Compound	Space group	System	Theory	Remark	Equilibrium activation energy of diffusion by Mo vacancies, from its most stable site (Mo-rich) [eV]	Equilibrium activation energy of diffusion by Mo vacancies, from its most stable site (C-rich) [eV]
dimolybdenum carbide (Mo2C)	Pbcn	Re impurity, rich limits set by the pure elements or spontaneous vacancies, ignoring other compounds	PBEsol on r2SCAN geometries	the same calculation in r2SCAN missed its lab check	5.60	5.30